DFT results

crystal  system  theory  remark  O K-edge onset energy relative to that of the same atom in the defect-free cell [eV]  O K-edge absorption centroid shift relative to the same atom without the defect [eV]
a-InGaZnO4 model prepared by cooling at 3 K/ps  O atom (of a hydroxyl; neighbours Zn at 1.94 Å (which has 4 O), In at 2.11 Å (5 O); H at 0.990 Å; 0.99 Å from the defect) at interstitial H (charge +1; as a hydroxyl; nearest metals Zn at 2.5 Å, In at 2.6 Å, Ga at 2.9 Å, Zn at 2.9 Å and Zn at 3.1 Å)  r2SCAN with half a core hole  such values missed their lab check; a learned potential made the glass; includes a lasting rearrangement of the glass  1.56  1.40